Compound  Space group  Case  Theory  Remark  Result
SnZrO3  R-3  -  HSE06 with spin-orbit coupling where it matters, at 300 K  -  HSE06 hole DOS mass 0.57 m_e
BeCd3Se4  I-42m  carriers: holes  PBEsol, with HSE06's band energies  -  μ_h (best axis, full matrix elements) 61 cm² V⁻¹ s⁻¹; μ_p in the basal plane of a uniaxial (tetragonal, trigonal or hexagonal) crystal 61 cm² V⁻¹ s⁻¹; c-axis hole mobility (tetragonal, trigonal or hexagonal crystal) 48 cm² V⁻¹ s⁻¹; μ(m*_DOS/m_0)^(3/2) for holes 28 cm² V⁻¹ s⁻¹; momentum relaxation time τ_m for holes 25 fs; magnitude of the Seebeck coefficient at a hole concentration of 10¹⁸ cm⁻³ in that model 440 uV/K
CdZr2O5  Cmcm  -  HSE  without LO-TO splitting  highest Γ-point phonon frequency 719 cm^-1
VMnLiF6  P321  -  PBEsol+U, on the structure from r2SCAN+U, of the electrons alone, at long wavelengths  -  index of refraction (n) 1.586; birefringence 0.029